Simulation summary

Formula  Symmetry  Case  Functional  Result
ZrTiSe$_{4}$  Cmmm  -  MACE-MPA-0 (machine-learned potential)  formation energy -1.07 eV/atom
double perovskite Ca$_{3}$WO$_{6}$  -  (001) plane strained biaxially by +1.6%  DFT-PBE  conduction-band effective mass 1.12 m_e